First-principles data

Crystal & Case & Theory & Remark & Adsorption energy of the intact molecule, negative when bound [eV] \\
\hline
W(110)-(2×1)-O (0.5 ML, threefold hollow sites) & MoCl5 adsorbed, 1.13 nm² periodic slab model & rev-vdW-DF2//r²SCAN+rVV10 & not checked against measurements & -1.87 \\
amorphous Al$_{2}$O$_{3}$ with 7.2 OH/nm² & MoO2Cl2 adsorbed on a full inhibitor layer of acetic acid (bound by AcOH + OH* → C2H3O2* + H2O; 5.4 per nm²), 1.11 nm² periodic slab model & HSE06-D3(BJ)//r²SCAN+rVV10 & not checked against measurements; one patch of a glass that a learned potential made; the reference layer relaxed to a lower form; the slab has a lower form & -0.96 \\
clean (0001) facet of Ru & tricarbonyl(trimethylenemethane)ruthenium adsorbed on a full inhibitor layer of imidazole (bound by imidazole → C3H3N2* + ½ H2; 4.4 per nm²), less one molecule per cell,, 1.57 nm² periodic slab model & r²SCAN+rVV10 & not checked against measurements & -0.82 \\
clean (111) facet of Cu & tris(dimethylamino)silane adsorbed on a full inhibitor layer of butanethiol (bound by BuSH → C4H9S* + ½ H2; 6.1 per nm²), 1.48 nm² periodic slab model & r²SCAN+rVV10 & not checked against measurements & -0.43 \\
amorphous HfO$_{2}$ with 6.7 OH/nm² & (cyclopentadienyl)indium adsorbed on a full inhibitor layer of (dimethylamino)trimethylsilane (bound by SiMe3(NMe2) + H* → SiC3H9* + C2H7N; 2.5 per nm²), less one molecule per cell,, 1.19 nm² periodic slab model & r²SCAN+rVV10 & not checked against measurements; one patch of a glass that a learned potential made & -0.74 \\
clean (110) facet of Mo & (tert-butylimido)tris(dimethylamido)tantalum adsorbed on a full inhibitor layer of (dimethylamino)trimethylsilane (bound by SiMe3(NMe2) → SiC5H14N* + ½ H2; 2.0 per nm²), 1.54 nm² periodic slab model & optB88-vdW//r²SCAN+rVV10 & not checked against measurements & -0.93 \\
amorphous SiO2 with 4.1 OH per nm² & MoCl5 adsorbed on a full inhibitor layer of octylphosphonic acid (bound by OctPO3H2 + OH* → PC8H18O3* + H2O; 4.1 per nm²), 1.45 nm² cell & r²SCAN+rVV10 & not checked against measurements; one patch of a glass that a learned potential made; the slab has a lower form & -0.56 \\
amorphous WO$_{3}$ slab with a surface OH density of 4.1 per nm², modeling the native oxide on tungsten & MoO2Cl2 adsorbed on a full inhibitor layer of butylphosphonic acid (bound by BuPO3H2 + OH* → PC4H10O3* + H2O; 1.4 per nm²), 1.46 nm² periodic slab model & HSE06-D3(BJ)//r²SCAN+rVV10 & not checked against measurements; includes a rearrangement of the surface; one patch of a glass that a learned potential made & -0.82 \\
Si(100)-2×1 fully covered by H–Si–Si–NH$_{2}$ dimers with the same orientation along the row & MoCl5 adsorbed on a full inhibitor layer of butanethiol (bound by BuSH + NH2* → C4H9S* + NH3; 3.4 per nm²), less one molecule per cell,, 1.18 nm² periodic slab model & r²SCAN+rVV10 & not checked against measurements & -1.16 \\
TiN(111), with a full layer of O in the places of the next N, and H on one O in three, carrying the product of O-H* + Ru(acac)2(CO)2 → O-Ru(acac)(CO)2* + Hacac & H2 adsorbed, 1.62 nm² periodic slab model & rev-vdW-DF2//r²SCAN+rVV10 & not checked against measurements; the precursor's own reaction is doubtful & -0.04 \\
amorphous MoO3 with 4.1 OH per nm² (a model of molybdenum's native oxide), carrying the product of O-H* + Mo(NMe2)4 → O-Mo(NMe2)3* + HNMe2 & H2 adsorbed, 1.46 nm² cell & HSE06-D3(BJ)//r²SCAN+rVV10 & not checked against measurements; includes a rearrangement of the surface; its electronic state is in doubt; one patch of a glass that a learned potential made; the precursor's own reaction is doubtful & -0.26 \\